formula & symmetry & system & functional & remark & result \\
\hline
AlH(CH3)2 adsorption on Al-terminated θ-phase CuAl2(001) bearing 2.2 preadsorbed 1-dimethylamino-2-propoxide ligands per nm² & - & 1.83 nm² cell, dmap: 1-dimethylamino-2-propoxide & RPBE//rev-vdW-DF2 & the same calculation in rev-vdW-DF2 missed its lab check on clean surfaces; the layer rearranges into a higher form than its reference, and a lower one may exist & adsorbate binding energy (negative = attractive) -0.49 eV \\
CO on Pt(111) precovered with 0.25 ML O in fcc sites, (2×2) cell & - & coverage 0.94 × 10¹⁴ cm⁻², molecular state & RPBE & not checked against measurements; at best metastable, as a reacted form is lower in r2SCAN+rVV10; a bond of the surface opens & electronic adsorption energy ΔE_ads, exothermic negative -1.36 eV \\
monoclinic O2Zr & P21/c & F_O–N_O, charge -1, spin 1/2, on the O site with 4 Zr at a mean 2.21 Å and the O site with 3 Zr at a mean 2.09 Å, about C1 symmetry, nucleus: O with 4 Zr at 2.14 to 2.30 Å, 2.14 Å from the atom with the most spin & PBEsol on HSE06 geometries & - & ¹⁷O isotropic hyperfine coupling constant 1.59 MHz; anisotropic ¹⁷O hyperfine coupling constant b (A∥ = a + 2b) -5.34 MHz; nuclear quadrupole coupling constant of ¹⁷O 0.29 MHz; Voronoi spin population of the atom 0.065 electrons \\
initial complex of NiCl2 with SiH2I2 on the gas-phase ligand-exchange pathway to NiClI + SiH2ClI & - & in the S = 1 spin state & ωB97X-D3(BJ) & - & d(Ni–Cl) for the bond broken by the reaction 2.14 Å; Ni–Cl Mayer BO (bond cleaved in the reaction) 0.93; d(Si–I) for the bond broken by the reaction 2.46 Å; Si–I Mayer BO (bond cleaved in the reaction) 0.99; Ni–I distance (bond formed in the reaction) 2.62 Å; Ni-I Mayer bond order (bond formed by the reaction) 0.55 \\
Ge & - & Cr_Ge center, at the measured lattice, charge 0, spin 1, about Td symmetry, nucleus: Ge with 4 Ge at 2.44 to 2.45 Å, 4.01 Å from the atom with the most spin, mean of 12 alike & PBEsol on HSE06 geometries & may be spin-contaminated & Voronoi spin population of the atom -0.009 electrons \\
zinc blende GeSi & - & Mn_i center, an ordered alloy, charge 0, spin 3/2, about C3v symmetry, nucleus: Ge with 4 Si at 2.38 to 2.40 Å, 4.9 Å from the atom with the most spin & hybrid DFT (HSE06) & the ground state is unsure & Voronoi spin population of the atom 0.011 electrons; l = 0 projected spin population in the atom's PAW sphere 0.003 electrons; local p-channel spin population (PAW-sphere projection) 0.011 electrons; d-orbital spin population in the atom's PAW sphere -0.001 electrons \\
2H-MoTe2 & P63/mmc & interstitial Au & hybrid DFT (HSE06) & - & nearest-neighbour Au–Te distance, charge state +1 2.53 Å; nearest-neighbour Au–Te distance, charge state -1 2.82 Å \\
underdense amorphous InGaZnO4 of density 5.24 g/cm³ & - & In atom (neighbours O at 2.08, 2.08 and 2.20 Å; nearest metal Zn at 3.04 Å; 4.01 Å from the defect) with the most spin in its sphere at an O vacancy holding one H (charge 0; as H on metal; the missing O was bonded to 2 Ga and 1 Zn; nearest metals Zn at 1.8 Å, Ga at 2.0 Å, Ga at 2.8 Å, Ga at 3.7 Å and Ga at 4.0 Å) & DFT (r2SCAN) & not checked against measurements; a learned potential made the glass; this method's Ga and In couplings were 30 to 70% too small in two measured radicals; the isotropic part lacks core polarization; this form is never the stable one in HSE06 & A_iso(¹¹⁵In) 6471 MHz; A_min(¹¹⁵In) (hyperfine principal value of smallest magnitude) 6381 MHz; A_mid(¹¹⁵In) (hyperfine principal value of intermediate magnitude) 6383 MHz; ¹¹⁵In A-tensor principal value (largest by absolute value) 6650 MHz \\